Calculated properties

Task: estimate the PBEsol+SOC result for L10 MnRh (space group P4/mmm) (at the lattice parameters of VRh).
Answer: magnetization M 1.44 μ_B/atom

Q: What does N12 give for MgAg2MnO4 (space group P2/m) (-1.5% biaxial strain in the (001) plane)?
A: The magnetization M is 0.38 μ_B/atom.

Q: What does r2SCAN+SOC give for CsCl-type cobalt monosilicide (space group Pm$\bar{3}$m) (under biaxial strain of -4.5% in the (001) plane, other dimensions fixed)?
A: The magnetization M is 0.34 μ_B/atom.

Q: What does MS-PBEl give for WVS3Se (space group No. 156)?
A: The magnetization M is 0.16 μ_B/atom.

Q: What does r²SCAN give for H$_{2}$V$_{2}$O$_{5}$ (space group C2/m) (-2.4% (001) biaxial strain)?
A: The magnetization M is 0.22 μ_B/atom.

Q: What does vdW-DF-cx give for CoZn (space group Pmmn) (at the lattice parameters of PdZn)?
A: The magnetization M is 0.74 μ_B/atom.

Q: What does LDA give for MnPd$_{2}$Zn (space group Fm$\bar{3}$m)?
A: The magnetization M is 1.03 μ_B/atom.

Q: What does LDA give for FePt$_{2}$Zn (space group P4/mmm) (+1.2% (001) biaxial strain)?
A: The magnetization M is 0.84 μ_B/atom.

Q: What does BEEF-vdW give for MnFeCo$_{4}$Ga$_{2}$ (space group R$\bar{3}$m) (R$\bar{3}$m configuration, 100% heteroatomic pairs)?
A: The magnetization M is 1.15 μ_B/atom.

Q: What does HISS give for Mn$_{2}$Co$_{3}$Au$_{3}$ (space group Pmmm) (remark: doubtful: it relaxed to a cell whose proportions differ from the given one's by over 8%)?
A: The magnetization M is 1.85 μ_B/atom.

Q: What does r²SCAN give for PdNi$_{6}$Co$_{3}$Sn$_{2}$ (space group P$\bar{3}$m1)?
A: The magnetization M is 0.62 μ_B/atom.

Q: What does AM05+SOC give for Pd2USi2 (space group No. 139)?
A: The magnetization M is 0.00 μ_B/atom.

Q: What does rev-vdW-DF2 give for Hf$_{2}$VS$_{6}$ (space group R$\bar{3}$) (under 2 GPa pressure)?
A: The magnetization M is 0.11 μ_B/atom.

Task: estimate the GGA-PBEsol result for Cr4TiSe8 (space group P-3m1).
Answer: magnetization M 0.82 μ_B/atom

Task: estimate the GGA-PBEsol result for TiCo$_{4}$Pt (space group F$\bar{4}$3m) (-1.5% (111) biaxial strain).
Answer: magnetization M 0.89 μ_B/atom

Task: estimate the rMS-RPBEl result for BaOsF$_{6}$ (space group R$\bar{3}$m) (under 5 GPa pressure).
Answer: magnetization M 0.25 μ_B/atom

Task: estimate the TM result for CrAu$_{5}$ (space group Cmmm) (uniaxial [010] strain of -2.4%).
Answer: magnetization M 0.70 μ_B/atom

Task: estimate the r²SCAN result for MnNi7 (space group Im-3m).
Answer: magnetization M 1.00 μ_B/atom

Task: estimate the HSE result for HfNbMoS$_{6}$ (space group R3) (remark: not the ground state).
Answer: magnetization M 0.33 μ_B/atom

Q: What does HSE give for Sr$_{3}$TiFe$_{2}$O$_{9}$ (space group P4/mmm) (uniaxial [110] strain of +0.8%)?
A: The magnetization M is 0.53 μ_B/atom.

Task: estimate the HISS result for Ru2Mn (space group P-3m1) (on the lattice of Fe2Mn).
Answer: magnetization M 1.11 μ_B/atom

Q: What does r²SCAN give for PtV2Ge4 (space group R-3m)?
A: The magnetization M is 0.50 μ_B/atom.

Q: What does r²SCAN give for Fe$_{3}$GaN (space group Cmcm) (+1% (001) biaxial strain)?
A: The magnetization M is 1.37 μ_B/atom.

Task: estimate the GGA-PBEsol result for MnNbRh2 (space group P4/mmm) (on the lattice of MnVRh2).
Answer: magnetization M 0.73 μ_B/atom

Q: What does r²SCAN give for Ni5Ge (space group Cmme) (spins ferromagnetic)?
A: The magnetization M is 0.28 μ_B/atom.

Task: estimate the GGA-PBEsol result for CrCoGe (space group P63/mmc).
Answer: magnetization M 0.72 μ_B/atom

Task: estimate the GGA-PBEsol result for RuCoAl$_{2}$ (space group P4/mmm) (at the lattice parameters of FeCoAl$_{2}$).
Answer: magnetization M 0.00 μ_B/atom

Task: estimate the HSE result for BaTaRhO$_{6}$ (space group P312).
Answer: magnetization M 0.22 μ_B/atom

Q: What does r2SCAN-L give for Cr$_{3}$MnSe$_{8}$ (space group R$\bar{3}$m) (-1.5% (0001) biaxial strain)?
A: The magnetization M is 0.81 μ_B/atom.

Q: What does DD-RSH-CAM give for Ni$_{2}$CrTaO$_{6}$ (space group R3)?
A: The magnetization M is 0.30 μ_B/atom.

Q: What does LDA (VWN) give for PuGa3 (space group Pm-3m)?
A: The magnetization M is 0.00 μ_B/atom.

Task: estimate the r²SCAN result for UAl2 (space group Fd-3m).
Answer: magnetization M 0.99 μ_B/atom